DFT results

DFT (PBEsol) run on InAlAs2 (space group P3m1), -2% biaxial strain in the (11-20) plane finished: theoretical band gap = 0.64 eV